DFT results

| Crystal | System | Functional | Remark | Formation energy with Fermi level at valence band top (charge +2) [eV] | Formation energy with Fermi level at valence band top (charge +1) [eV] | Formation energy with Fermi level at valence band top (charge 0) [eV] | Formation energy with Fermi level at valence band top (charge -1) [eV] |
|---|---|---|---|---|---|---|---|
| orthorhombic La2TiO5 | substitutional magnesium impurity at the lanthanum site (Mg_La), growth environment most conducive to this defect, lattice site 4c (0.1, 0.25, 0.22) | r²SCAN with HSE06 band edges | further charges may be stable | 1.43 | 2.29 | 2.98 | 4.15 |